Simulation summary

The (010) surface plane of AlAs2Ga3P2 (space group No. 8) (4.0 Å film) was studied in DFT (PBE), where its ionization energy equals 5.51 eV.
The (100) surface of In4AlSb5 (space group Imm2) (9.1 Å film) was studied in DFT (PBEsol), where its mean nearest-neighbor separation equals 2.756 angstrom, its extent of the slab's atomic coordinates along the surface normal equals 7.624 angstrom and its separation of the closest pair of atoms equals 2.656 angstrom.
The (110) surface of NbP (space group I41md) (7.0 Å film) was studied in PET-OMAD-S (machine-learned potential), where its surface energy γ equals 2.39 J/m².
Hf2NScZr (space group No. 63) was studied in DFT (PBEsol), where its enthalpy of mixing ΔH_mix from the Cmcm end members ScZr3N and ScHf3N equals -14.27 meV per atom.
Within DFT (PBE), the (010) surface plane of GeSeSnTe (space group No. 8) (4.2 Å film) is found to have an E_vac − E_CBM of 3.84 eV.
Within DFT (PBE), the (110) surface of zircon-type ScPO4 (space group I41/amd) (4.7 Å film) is found to have a calculated direct band gap of 4.064 eV.
The (010) surface plane of MnNb (space group No. 65) (11.1 Å film) was studied in DFT (PBEsol), where its density of states within about 0.2 eV of the Fermi energy equals 1.096 states/eV per atom, its spin polarisation near the Fermi level equals 14.89 % and its maximum site-projected spin moment equals 1.551 μ_B.
The (11-20) surface plane of CdHgSeTe (space group No. 160) (6.8 Å film) was studied in MACE-MPA-0+D3(BJ) (machine-learned potential), where its surface energy γ equals 0.32 J/m².
Se substituting for P in Al2B2N2AsP (space group P-6m2) (1 in 4) was studied in PBE+D3(BJ), where its cell length a equals 3.216 angstrom, its c-axis lattice parameter equals 12.84 angstrom, its ⟨dNN⟩ (dopant site, 3-fold coordination) equals 1.931 angstrom and its atomic volume change ΔΩ/Ω0 equals -0.584 %.
The point defect V_Li[0] in CaLiSb (space group No. 129) (under +1% of biaxial strain in the (001) plane (on the ordered crystal's own axes), 24-atom cell) was studied in DFT (PBEsol), where its average outward displacement of the defect's nearest neighbors equals -0.013 angstrom and its largest displacement magnitude among host-lattice atoms equals 0.159 angstrom.
Within DFT (PBE), Cd3SSe2 (space group No. 44) is found to have a mean atomic volume of 28.5 Å³/atom.
Within PBEsol+D3(BJ), Al3GaSr (space group No. 119) is found to have a density of states within about 0.4 eV of the Fermi energy of 0.265 states/eV per atom.